First-principles data

[HSE06-D3(BJ)//r2SCAN+rVV10] otherwise hydrogen-covered (110) surface of silicon, reaction GeCl3* + H* → GeCl2* + HCl(g) (elimination from an adsorbed fragment; the group's Cl leaves with the other site's H, and its Ge atom bonds to that site) at two bonded surface atoms (Ge-GeCl3 and Ge-H), simulation box cross-sectional area: 1.25 nm2 (remark: its k-points omit Γ, so the gap may be too wide): calculated gap between the highest occupied and lowest unoccupied levels of the unreacted thin slab (surface states included) = 2.48 eV, vacuum-aligned highest occupied eigenvalue of the initial slab = -6.26 eV, lowest unoccupied energy level of the starting slab with respect to vacuum = -3.78 eV, calculated HOMO–LUMO gap of the thin slab after reaction (including surface states, any gaseous by-product removed) = 2.05 eV, position of the slab's highest filled level on the vacuum scale following the reaction and release of any volatile product = -6.02 eV, lowest unoccupied eigenvalue of the final-state slab (E_vac = 0, any gas-phase product removed) = -3.97 eV
[r2SCAN+rVV10] α-cristobalite SiO2(101) with 4.9 Si-CH3 per nm², etch step (*O)3Si(CH3) + HF(g) + H2O(g) → (*O)3SiF + CH4(g) + H2O(g) (HF replacing CH3, with H2O as the proton's relay), 1.63 nm² cell: calculated gap between the highest occupied and lowest unoccupied levels of the thin slab before reaction, including surface states = 6.68 eV, calculated E_gap (thin slab, incl. surface states, TS) = 6.18 eV, calculated electronic gap of the thin product slab (surface states included, no gas-phase products present) = 6.78 eV
[r2SCAN+rVV10] adsorbate-free Cu2O(111), etch step F2(g) → F (on 1 Cu) + F (on 3 Cu), with the surface's Cu-Cu and Cu-Cu formed, and Cu-Cu and Cu-Cu parted (F2 breaking its F-F bond), simulation box with 1.24 nm² in-plane area (remark: the surface is metastable, as it has a lower form): calculated gap between the highest occupied and lowest unoccupied levels of the thin slab before reaction, including surface states = 0.88 eV
[HSE06-D3(BJ)//r2SCAN+rVV10] bromine-passivated Ge(100)-2×1 surface with one bromine atom on each dimer atom, etch step (*Ge)2(*GeBr)GeBr + NH3(g) → (*Ge)2(*GeBr)Ge(NH2) + HBr(g) (NH3 replacing Br), simulation box with 1.28 nm² in-plane area (remark: its k-points omit Γ, so the gap may be too wide): calculated gap between the highest occupied and lowest unoccupied levels of the thin slab before reaction, including surface states = 1.63 eV, pre-reaction highest occupied energy level of the slab with respect to vacuum = -6.29 eV, pre-reaction lowest unoccupied energy level of the slab with respect to vacuum = -4.66 eV, calculated electronic gap of the thin product slab (surface states included, no gas-phase products present) = 1.66 eV, highest occupied orbital energy ε_HOMO of the slab relative to E_vac (post-step, any volatile product removed) = -6.13 eV, lowest unoccupied eigenvalue of the reacted slab, referenced to the vacuum level, with no gas-phase products present = -4.47 eV